DFT results

Crystal  System  Functional  Remark  Result
H2 adsorbed on Mo(110) precovered with 1.7 PhMe per nm²  1.75 nm² cell  RPBE//rev-vdW-DF2  the same calculation in rev-vdW-DF2 missed its lab check on clean surfaces; the search may have missed a lower arrangement of the layer  surface binding energy of the adsorbate, Eb (negative if bound) -0.13 eV
aniline adsorbed on bare anatase TiO2(001)  coverage 0.78 × 10¹⁴ cm⁻², molecular state  ωB97M-V//r2SCAN+rVV10  the real surface's reconstruction is left out; the surface is metastable, as it has a lower form; a bond of the surface opens  adsorption energy, negative when adsorption is favourable -2.02 eV